Computed values

We ran transition-state theory on r2SCAN+rVV10 on the reaction Ru(dmbd)(CO)3 → Ru(dmbd)(CO)2* + CO* (dissociative adsorption; dmbd = 2,3-dimethylbutadiene) on adsorbate-free Co(0001) (0.84 nm² surface cell) (remark: this method missed its lab check on barriers) and found that its log10 of the rate constant of crossing the barrier in s⁻¹ (from the adsorbed state, 100 °C) is 10.9, its log10 of the rate constant of crossing the barrier in s⁻¹ (from the adsorbed state, 200 °C) is 11.5, its log10 of the rate constant of crossing the barrier in s⁻¹ (from the adsorbed state, 300 °C) is 11.8 and its log10 of the rate constant of crossing the barrier in s⁻¹ (from the adsorbed state, 400 °C) is 12.0.

When a Ga atom (bonded to 4 O; 2.93 Å from the defect) at interstitial H (charge -1; as a hydroxyl; nearest metals In at 2.5 Å, Zn at 2.5 Å, In at 2.8 Å, Ga at 2.9 Å and In at 3.0 Å) in low-density a-InGaZnO4 (ρ = 4.75 g/cm³) is calculated with r²SCAN (remark: such values missed their lab check; a learned potential made the glass; metals trap two of the electrons, and in HSE06 such forms are almost never as stable as charge +1), the quadrupole coupling C_Q of ⁷¹Ga is 12.2 MHz and the field-gradient asymmetry η is 0.78.

We ran harmonic transition-state theory on r2SCAN+rVV10//rev-vdW-DF2 on the chain-breaking step C6* → 2 CCC* on the Si-terminated TaSi2(10-12) slab (chain-C6: a chain of bare carbon atoms) (remark: the same calculation in rev-vdW-DF2 missed its lab check on barriers; the surface itself rearranges; a much lower path may exist) and found that its log10 of the forward rate constant in s⁻¹ (200 °C) is -2.3, its log10 of the forward rate constant in s⁻¹ (300 °C) is 0.6, its log10 of the forward rate constant in s⁻¹ (400 °C) is 2.7 and its log10 of the backward rate constant in s⁻¹ (300 °C, per site at unit coverages) is -4.5.

When the reaction CH3C(C)CH* + O* → CH3C(C)C* + OH* on Ru(0001) is calculated with rev-vdW-DF2 (remark: this method missed its lab check), the activation barrier from the separately adsorbed reactants is 1.73 eV.

We ran PBEsol on the Σ21 (541)[-111] symmetric tilt grain boundary in CsCl-type RhAl (remark: not checked against measurements) and found that its work of separation is 3.06 J/m².

When a Ti atom (bonded to 4 Cl, and to 2 O of the surface) of intact adsorbed TiCl4 on Mo(110), with half a layer of O in threefold hollows (2×1) (coverage 0.89 per nm²) is calculated with RPBE ΔSCF on r2SCAN+rVV10 geometries (remark: not checked against measurements; partly dissociated, with a bond stretched by over 18%; at best metastable, as a reacted form is lower; less sure for a transition metal in a compound), the core-level Ti 2p3/2 binding-energy shift (relative to Ti bonded to 4 Cl in gaseous TiCl4, after adding the adsorbate-free surface's work function) is -4.01 eV.

When a single gas-phase pair of neutral Se and In atoms (lowest electronic state found, head-on collision, vs. center-of-mass energy) is calculated with scalar-relativistic ωB97M-V (remark: not checked against measurements), the distance of closest approach (at 1 eV) is 1.867 Å, the distance of closest approach (at 3 eV) is 1.789 Å, the distance of closest approach (at 10 eV) is 1.625 Å, the distance of closest approach (at 30 eV) is 1.406 Å, the distance of closest approach (at 100 eV) is 1.136 Å and the distance of closest approach (at 300 eV) is 0.903 Å.

When the transition state of the gas-phase ligand exchange IrCp(CO)2 + AlH3 → IrH(CO)2 + AlH2Cp (S = 0 pathway, step 1 of 2) is calculated with ωB97X-D3(BJ), the magnitude of the imaginary frequency is 322 cm-1, the Ir-Al distance (additional bond between the two reactants) is 2.95 Å, the Ir-Al Mayer bond order (additional bond between the two reactants) is 0.17 and the total Hirshfeld charge on the first reactant's atoms is 0.22 e.

We ran ωB97M-V without VV10//ωB97X-D3(BJ) on gaseous W(OH) (name: hydroxotungsten) (remark: a ground state's spin is unsure) and found that its dipole moment is 1.02 D.

When ZnEt2 adsorbed on amorphous Al2O3 with 7.2 F per nm² (molecular adsorption, coverage 0.45 nm⁻²) is calculated with HSE06-D3//r2SCAN+rVV10 (remark: not checked against measurements; one small patch, and a learned potential made the glass; the surface is metastable, as it has a lower form; at best metastable, as a reacted form is lower in r2SCAN+rVV10; a bond of the surface opens), the adsorption energy (negative if bound) is -1.06 eV.

We ran HSE06 on nitrogen replacing oxygen (NO) in fluorite ceria (remark: this charge state isn't settled) and found that its distance from the N atom to its nearest neighbour, O (charge +5) is 1.26 Å, its displacement of the N atom from the lattice site (charge +5) is 2.45 Å, its distance from the N atom to its nearest neighbour, O (charge +4) is 1.35 Å, its displacement of the N atom from the lattice site (charge +4) is 2.44 Å, its distance from the N atom to its nearest neighbour, O (charge +2) is 1.33 Å and its displacement of the N atom from the lattice site (charge +2) is 0.59 Å.

When an O atom (bonded to 4 In at 2.11 to 2.29 Å) in amorphous phase of In-Ga-Zn-O with 10:1:1 cation stoichiometry (defect-free quenched configuration #2) is calculated with r²SCAN (remark: such values missed their lab check; a learned potential made the glass), the quadrupole coupling C_Q of ¹⁷O is 2.20 MHz and the field-gradient asymmetry η is 0.73.

When a short-circuited Mo(110)/Hf0.5Zr0.5O2(001)/Mo(110) capacitor with a polar Pca2_1 film (8 cation planes thick, ordered alloy, bcc Mo strained to fit the film, abrupt single-domain model, polarization counted from cubic fluorite, with 1/2 O added and 1/2 H added for each outermost cation at its top interface, polarized away from the top interface, at the interface that the polarization points toward) is calculated with r2SCAN+rVV10 (remark: not checked against measurements; the film reconstructed here), the areal density of contacts from the film's O to the electrode's Mo is 11.4 per nm², the shortest length of contacts from the film's O to the electrode's Mo is 2.11 Å, the mean length of contacts from the film's O to the electrode's Mo is 2.17 Å, the areal density of contacts from the film's Hf to the electrode's Mo is 13.9 per nm², the shortest length of contacts from the film's Hf to the electrode's Mo is 2.78 Å and the mean length of contacts from the film's Hf to the electrode's Mo is 3.28 Å.

We ran HSE06 on the polar o-phase of Hf0.5Zr0.5O2 (Pca2_1) with Ge substituting 3.12% of the cations and 3.12% of the O sites left vacant without charge compensation (zero pressure, one Zr16Hf15GeO62 SQS) (remark: not checked against measurements) and found that its mean static permittivity (at fixed strain) is 23.2, its mean optical permittivity is 4.77, its static permittivity along the long axis a (at fixed strain) is 19.7, its static permittivity along b (at fixed strain) is 25.3 and its static permittivity along the polar axis c (at fixed strain) is 24.7.

We ran rev-vdW-DF2 on the sublimation 2 NbOCl3(s) → Nb2Cl6O2(g) (chain structure, space group P-421m, 4 formula units per primitive cell) (remark: this method missed its lab check on differences between like compounds; probably too high, as the crystal has no thermal expansion or disorder; the crystal's vibrations may need more k-points) and found that its sublimation entropy at 298 K and 1 bar is 258 J/(mol K).

We ran LC-ωPBE-D3(BJ)/SMD//B3LYP-D4 on the aqueous cleavage of the In-N bond of In(OH)2(H2O)-NHIn(OH)2(H2O) (a cluster model of InN) by HF (3 further explicit waters, etchant at 1 mol/L, a path on which the metal first binds the new group) (remark: this method missed its lab check; the metal has fewer neighbors than in many solids, so may react far more easily than its film; the metal may hold too few waters; ωB97M-V's barriers on metals are below measured ones; forms with a further bridge, which can be much lower, were left out) and found that its Gibbs energy barrier at 25 °C (largest rise from the reactants or any minimum reached first) is 79.6 kJ/mol and its log10 of the Eyring rate per bond in s⁻¹ (25 °C, 1 mol/L of etchant) is -1.1.